Simulation summary

Q: What does r2SCAN+rVV10 give for the ligand transfer O* + SF4 → O-SF3* + F*, which hands F to a top Mo atom (originally bonded to 6 O) on clean α-MoO$_3$(010) surface (1.29 nm² slab cell) (remark: the slab may be too thin)?
A: The F-Mo distance at the transition state (a bond that the reaction forms) is 2.10 Å, the S-O distance at the transition state (a bond that the reaction forms) is 2.14 Å, the S-F distance at the transition state (a bond that the reaction breaks) is 2.22 Å and the lower bound on the transition state's imaginary frequency is 58 cm-1.